Simulation summary

[DFT (LDA)] rutile-type TiO2 with 2 substitutional Al on the Ti sublattice and 1 vacancy on the O sublattice per 8-formula-unit cell, lowest arrangement found, (110) film at -2% biaxial strain, space group Cm, the ideal rutile cell's axes a ≤ b (remark: the same calculation in PBEsol on the r2SCAN+rVV10 structure missed its lab check): clamped-ion permittivity ε∞,a = 5.47, ion-clamped dielectric constant along b = 5.47, clamped-ion dielectric constant in the c direction = 6.35
[DFT (r2SCAN)] H-doped ZnO (P63mc, 2.78% of O sites substituted, 1.2×10²¹ cm⁻³), periodic array of neutral dopants, at the undoped r2SCAN lattice, site symmetry 3m, no spin-orbit coupling (remark: not checked against measurements; another form is close in energy, and other methods may prefer it): EF − EC (rigid-band approximation, undoped host at the same electron concentration) = 1.216 eV, g(EF) of the undoped host in the rigid-band model at equal electron concentration = 2e+21 per eV per cm³
[r2SCAN+rVV10] AlN(10-10), with one NH2 on each top Al and one H on each top N, after adsorbing 1.1 HCl per nm², 0.93 nm² cell: mean Bader charge (added Cl held by hydrogen bonds alone) = -0.79 e
[RPBE on rescaled r2SCAN geometries] nickel monoaluminide (NiAl) (space group Pm-3m, no. 221), free-standing 1.21 nm thick (110) film, 6 atomic layers, 300 K, current along [001] (remark: not checked against measurements): Sharvin conductance per unit width = 15.5 G₀/nm, area-specific ballistic conductance G_bal/A = 0.973 ×10¹⁵ S/m², Sharvin conductance per unit area relative to the bulk value = 1.01, conductivity normalised by its bulk value at the same constant τ = 0.849
[hybrid DFT (HSE06)] O-deficient, Sr-doped monoclinic Hf0.25Zr0.75O2 (P21/c), 3.12% of cation sites holding Sr and 1.56% of O sites empty for charge neutrality, stress-free, one quasi-random Zr24Hf7SrO63 cell (remark: not checked against measurements): computed band gap (counting any defect levels) = 5.28 eV
[transition-state theory on optB88-vdW//r2SCAN+rVV10] W(110) (clean surface), Mo(CO)6 adsorbed on a full inhibitor layer of 1-hexyne (bound by BuCCH → C6H9* + ½ H2; 5.4 per nm²), 1.48 nm² cell, gas at 10 Pa (remark: not checked against measurements; with estimated vibrations): log10 of the equilibrium site occupancy (fraction of sites) by the intact molecule at 250 °C, neglecting reactions = -7.7
[PBEsol on HSE06 geometries] zinc blende indium phosphide, V_P defect, charge 0, spin 1/2, about D2d symmetry, nucleus: In with 4 P at 2.56 to 2.57 Å, 4.33 Å from the atom with the most spin, mean of 8 alike (remark: this charge is never the stable one; a mean over unlike nuclei or directions): N↑ − N↓ in the atom's Voronoi cell = 0.010 electrons
[DFT-PBEsol] La-substituted wurtzite Al0.83Sc0.17N (8.33% cation-site substitution), stress-free, one quasi-random Al36Sc8La4N48 cell, uniform polarization reversal through the layered hexagonal structure (remark: the same calculation in r2SCAN+rVV10 missed its lab check; real films switch at far lower fields): intrinsic coercive field from max. dE/dP along the path, forward switching = 19.7 MV/cm, intrinsic coercive field from max. dE/dP along the path, backward switching = 21.4 MV/cm
[LAK on r2SCAN geometries] amorphous In-Ga-Zn-O (In:Ga:Zn = 3:1:2), O atom (bonded to 2 In and 1 Ga at 1.90 to 2.20 Å), defect-free, quenched sample 6 (remark: such values missed their lab check; a learned potential made the glass): ¹⁷O quadrupole coupling C_Q (eQV_zz/h) = -4.10 MHz
[harmonic transition-state theory on optB88-vdW//rev-vdW-DF2] cleavage of adsorbed RhO(chd) into surface-bound RhO and chd fragments on Rh(111), chd: 1,3-cyclohexadiene (remark: the same calculation in rev-vdW-DF2 missed its lab check on barriers; DFT didn't follow the whole path): log10 of the rate constant of the forward reaction in s⁻¹ at 200 °C = 3.3, log10 of the rate constant of the forward reaction in s⁻¹ at 300 °C = 4.7, log10 of the rate constant of the forward reaction in s⁻¹ at 400 °C = 5.8, log10(k_rev/s⁻¹) at 300 °C, per site at unit coverages = 7.7
[LAK on r2SCAN geometries] low-density a-InGaZnO4 (ρ = 4.75 g/cm³), In atom (neighbours O at 2.05, 2.06, 2.07, 2.12 and 2.56 Å; nearest metal Ga at 3.07 Å; 2.69 Å from the defect) at interstitial H (charge 0; as H on metal; nearest metals Zn at 1.8 Å, Zn at 1.8 Å, In at 2.7 Å, Ga at 2.9 Å and In at 3.1 Å) (remark: a learned potential made the glass; the structure isn't a minimum in HSE06; this form is never the stable one in HSE06): site-projected s spin magnetisation (PAW sphere) = -0.002 electrons, p component of the local spin magnetization in the PAW sphere = -0.003 electrons, on-site d spin population (PAW sphere) = 0.000 electrons
[HSE06-D3(BJ)//r2SCAN+rVV10] (100) surface of HfF4, reaction Hf* + 4 F* + 4 Zn(C2H5)2(g) → Hf vacancy + Hf(C2H5)4(g) + 4 ZnF(C2H5)(g) at a top Hf atom (originally bonded to 6 F), 1.52 nm² cell (remark: r2SCAN+rVV10 missed its lab check on which materials etch): energy change of the overall reaction per etched atom = 8.04 eV
[HSE06 ΔSCF on r2SCAN geometries] low quartz (silica), Al_Si-C_Si associate, charge -1, atom: C with 4 O at 1.32 to 1.43 Å, part of the defect (remark: such values missed their lab check): C 1s binding energy minus that of carbon substituting for silicon in charge state 0 = -1.45 eV
[PBE0-D3(BJ)/SMD//B3LYP-D4 with no outer waters] reaction of [Fe(H2O)6]³⁺ with C2H2N3⁻ in water to give [Fe(C2H3N3)(OH)(H2O)4]²⁺ and H2O, ligand, in any protonation state: 1,2,3-triazole (remark: the same calculation in ωB97M-V/SMD missed its lab check; the method's mean absolute error on like measurements is 8.8 log units): decadic logarithm of the complexation constant at 25 °C = 23.1
[HSE06 on r2SCAN geometries] amorphous In-Ga-O with In:Ga = 3:1, Ga atom (bonded to 4 O; 3.96 Å from the defect) at interstitial H (charge +1; as a hydroxyl; nearest metals In at 2.5 Å, In at 2.7 Å, In at 2.7 Å, In at 2.9 Å and In at 3.0 Å) (remark: such values missed their lab check; a learned potential made the glass; includes a lasting rearrangement of the glass): ⁷¹Ga QCC (C_Q) = 32.2 MHz
[hybrid DFT (HSE06)] A-lanthanum oxide, V_La-V_O associate, charge -2, spin 1/2, on the O site with 4 La at a mean 2.39 Å, about Cs symmetry, nucleus: La with 6 O at 2.31 to 2.83 Å, with the most spin (remark: the isotropic part lacks core polarization): principal ¹³⁹La hyperfine coupling of smallest magnitude = 353 MHz, principal ¹³⁹La hyperfine coupling of second-largest magnitude = 359 MHz, largest-magnitude principal value of the ¹³⁹La hyperfine tensor = 382 MHz
[r2SCAN+rVV10] cubic HfO2 (111) slab model (space group P-43m, 5 cation layers, no substrate), bare, held to its symmetry (remark: not checked against measurements; keeps its phase only while its symmetry is held; the k-mesh can miss a band edge): IP (surface with the higher vacuum level) = 7.08 eV, IE (lower-E_vac face) = 7.03 eV, electron affinity referenced to the higher of the slab's two vacuum levels = 2.65 eV, electron affinity χ at the face with the lower vacuum level = 2.60 eV, computed band gap (counting any surface states) = 4.43 eV
[optB88-vdW//rev-vdW-DF2] Langmuir–Hinshelwood step N(CH3)2* + NH3* → HN(CH3)2* + NH2* on Mo(321) (remark: not checked against measurements): reaction energy at infinite separation of the adsorbed species = -0.10 eV
[r2SCAN+rVV10] non-crystalline Si3N4, one H2 molecule, at one cell's bottleneck, centred 1.76 Å from the nearest atom of the undisturbed glass, closest contact H to N 1.89 Å, at the transition state (remark: a learned potential made the glass; for the intact gas, which may also react with the glass; the gas reacts beyond the saddle): harmonic vibrational frequency of the guest's highest mode with the glass atoms frozen = 4210 1/cm, 2nd highest harmonic frequency from the guest-only partial Hessian = 1380 1/cm, 3rd highest harmonic eigenfrequency of the guest with the glass immobilised = 1190 1/cm, 4th highest harmonic frequency of the guest (host atoms fixed) = 1010 1/cm, 5th highest harmonic frequency of the guest (host atoms fixed) = 830 1/cm
[optB88-vdW//rev-vdW-DF2] the reaction cyclo[C(C(CH2)(CH3))CHCHC(CH3)CHCH]* → cyclo[C(C(CH)(CH3))CHCHC(CH3)CHCH]* + H* on Ru(10-11) (remark: not checked against measurements): reaction energy at infinite separation of the adsorbed species = -0.15 eV
[rev-vdW-DF2] reaction of adsorbed TaF5 with adsorbed Si to form adsorbed TaF4 and adsorbed SiF on the Si-terminated (10-12) facet of TaSi2 (remark: this method puts whole depositions too far uphill): reaction energy at infinite separation of the adsorbed species = -0.61 eV
[DFT-PBEsol] PdAl (space group P213, no. 198), randomly placed Pd vacancies, 6.2 per 100 lattice sites, or 12% of the Pd sites: DOS at EF = 0.29 states/(eV atom)
[CCSD(T)//PBE0-D3(BJ)] gas-phase reaction Hf(MeCp)H3 → Hf(MeCp)H2 + H (remark: not checked against measurements): BDE at 298 K = 332.6 kJ/mol
[harmonic transition-state theory on optB88-vdW//rev-vdW-DF2] surface reaction SiH2F_ads → SiH2_ads + F_ads on C54-type TiSi2(131) terminated by both Si and Ti atoms (axis convention a < b < c) (remark: the same calculation in rev-vdW-DF2 missed its lab check on barriers): log10 of the rate constant of the forward reaction in s⁻¹ at 200 °C = 12.5, log10 of the rate constant of the forward reaction in s⁻¹ at 300 °C = 12.6, log10 of the rate constant of the forward reaction in s⁻¹ at 400 °C = 12.6, log10(k_rev/s⁻¹) at 300 °C, per site at unit coverages = 6.5
[DFT (r2SCAN)] Ir vacancy hopping along the symmetric Σ3 (112)[1-10] tilt boundary in CsCl-structure IrAl (remark: not checked against measurements): ΔE_seg (reference: same defect in bulk IrAl, negative = segregation favored) = 0.17 eV
[HSE06 ΔSCF on r2SCAN geometries] amorphous In-Ga-Zn-O (In:Ga:Zn = 4:2:3), In atom (with a share of the trapped electrons; neighbours O at 2.10, 2.18, 2.21 and 2.37 Å; nearest metal Ga at 3.13 Å; 1.67 Å from the defect) at an O vacancy (charge 0; the missing O was bonded to 2 In, 1 Ga and 1 Zn; nearest metals In at 1.7 Å, Zn at 1.9 Å, In at 2.5 Å, Ga at 2.6 Å and Zn at 3.5 Å) (remark: not checked against measurements; a learned potential made the glass; it may ionize in a larger cell): In 3d chemical shift in binding energy, referenced to the average of all In sites in the defect-free film = -1.06 eV
[HSE06 (partly with r2SCAN force constants) + T-matrix] zinc blende boron phosphide, Mg_B defect, charge -1 (remark: not checked against measurements): phonon-scattering resonance frequency f_res = 4.3 THz
[r2SCAN+rVV10] Cu(111) (clean surface), reaction [C4H9S]* + AlMe2(OiPr) → Me* + [C4H9S]AlMe(OiPr) (AlMe2(OiPr) = isopropoxodimethylaluminium) at a full inhibitor layer of butanethiol (bound by BuSH → C4H9S* + ½ H2; 6.1 per nm²), less one molecule per cell,, 1.48 nm² cell (remark: not checked against measurements; an unconfirmed saddle): ETS − E(separated reactants) = 0.11 eV, activation barrier from the adsorbed state = 1.01 eV
[PBE0-D3(BJ)] gaseous ZnCl(NHiPr): d_Zn-Cl (central atom-ligand bond) = 2.077 Å, d_Zn-N (central atom-ligand bond) = 1.800 Å, q_IAO of the central Zn = 1.32 e, QTAIM atomic charge q(Zn) at the central atom = 1.07 e
[HSE06 on r2SCAN+rVV10 geometries] rock salt AlN with Mg on 12.5% of the cation sites and Hf on 12.5% of the cation sites, stress-free, one quasi-random Al36Mg6Hf6N48 cell (remark: not checked against measurements): ΔEv relative to wurtzite (anion alignment) = 0.01 eV, CBM offset from the wurtzite phase with alignment at the anions = -0.16 eV
[DFT (r2SCAN)] amorphous In-Ga-Zn-O (In:Ga:Zn = 1:3:6), Zn atom (bonded to 5 O; to 4 O without the defect; 3.00 Å from the defect) at an O vacancy (charge 0; the missing O was bonded to 2 Ga and 1 Zn; nearest metals Ga at 1.3 Å, Ga at 1.3 Å, Zn at 3.0 Å, Zn at 3.0 Å and Zn at 3.5 Å) (remark: such values missed their lab check; a learned potential made the glass; includes a lasting rearrangement of the glass): C_Q (e²qQ/h) of ⁶⁷Zn = 17.8 MHz, EFG asymmetry parameter η = 0.33
[r2SCAN-D4//ωB97X-D3(BJ)] gas-phase dissociative ionization e⁻ + SnH(OMe) → Sn(OMe)⁺ + H + 2 e⁻ (remark: not checked against measurements): thermodynamic threshold energy at 0 K = 9.09 eV